Q: What does r2SCAN+rVV10 give for the etch step (*Si)2(*SiH)CH + HCl(g) → (*Si)(*SiH)CH2 + *SiCl (HCl breaking the C-Si back bond; C in place of the reacting Si atom) on hydrogen-passivated Si(100)-2×1 surface with one hydrogen atom on each dimer atom (periodic slab with a lateral area of 1.18 nm²)?
A: The outward dipole moment of the cell at the TS relative to the unreacted surface is -0.24 e Å, the q_Hirshfeld(reacting Si, TS) is 0.14 e, the q_Hirshfeld(reacting C, TS) is -0.21 e, the q_Hirshfeld(reacting Cl, TS) is -0.22 e, the q_Hirshfeld(reacting H, TS) is 0.02 e and the outward supercell dipole with surface-bound products minus that of the starting surface is -0.08 e Å.